compound, system, theory, remark, result
self-trapped-hole peroxide center with net charge +2 in amorphous In-Ga mixed oxide ([In]:[Ga] = 1:2), -, DD-PBE0, "a learned potential made the glass; not checked against measurements, and a related check on crystals missed", standard deviation over sites at the top of the valence band of the transition level (+2/0) 0.20 eV; standard deviation over sites at the top of the valence band of the transition level above valence band (+2/0) 0.14 eV
isolated neutral Ne–Pd diatomic system, "lowest electronic state found, spin-unrestricted", scalar-relativistic r2SCAN, -, net number of unpaired spins (0.2 Å apart) 0.00; net number of unpaired spins (0.25 Å apart) 0.00; net number of unpaired spins (0.3 Å apart) 0.00; net number of unpaired spins (0.35 Å apart) 0.00; net number of unpaired spins (0.4 Å apart) 0.00; net number of unpaired spins (0.45 Å apart) 0.00
CsCl-type RuAl Σ3 (11-1)/(-1-15)[1-10] asymmetric tilt grain boundary, -, RPBE, not checked against measurements, grain boundary energy 0.916 J/m²
Pt(111) (clean surface), "reaction [C6H15O3Si]* + Hf(NMe2)4 → NMe2* + [C6H15O3Si]Hf(NMe2)3* (Hf(NMe2)4 = tetrakis(dimethylamido)hafnium) at a full inhibitor layer of trimethoxy(propyl)silane (bound by Si(nPr)(OMe)3 → SiC6H15O3* + ½ H2; 1.8 per nm²), 1.67 nm² cell", r2SCAN+rVV10, not checked against measurements; an unconfirmed saddle, transition-state energy (relative to the separated reactants) 0.12 eV; activation barrier (from the adsorbed state) 1.08 eV